Simulation summary

hydrogenated amorphous silicon carbonitride (SiCN:H) with 39% H (modelled as Si36N22C28H54), reaction Si-CH3 + HBr → Si-Br + CH4 of one molecule with one Si-CH3 bond, at one 1.88 Å bond picked for a low transition state, with the attacked Si bonded to 1 N and 3 C, and the leaving C to 3 H and 1 Si at angles of 106°, 112° and 116° to the bond | r2SCAN+rVV10 (remark: not checked against measurements; the glass is a bond-switching model) | pre-reactive complex energy relative to the separated reactants (free molecule and empty glass): 0.08 eV
porous organosilicate glass (SiCOH) with two methyl groups to three Si (modelled as Si27C18O45H54), reaction Si-CH3 + NH3 → Si-NH2 + CH4 of one molecule with one Si-CH3 bond, at one 1.84 Å bond picked for a low transition state, with the attacked Si bonded to 3 O and 1 C, and the leaving C to 3 H and 1 Si at angles of 109°, 112° and 112° to the bond | PBE0-D3(BJ) on r2SCAN+rVV10 geometries (remark: not checked against measurements; the glass is a bond-switching model) | pre-reactive complex energy relative to the separated reactants (free molecule and empty glass): -0.30 eV
amorphous hydrogenated silicon carbide (a-SiC:H) containing 42 at.% hydrogen (Si₄₀C₄₄H₆₀ model), reaction Si-CH3 + NH3 → Si-NH2 + CH4 of one molecule with one Si-CH3 bond, at a representative 1.89 Å Si–C bond, with the attacked Si coordinated by 4 C, and the leaving C by 3 H and 1 Si at 104°, 109° and 122° to that bond | rev-vdW-DF2 on r2SCAN+rVV10 geometries (remark: not checked against measurements; the glass is a bond-switching model) | pre-reactive complex energy relative to the separated reactants (free molecule and empty glass): -0.30 eV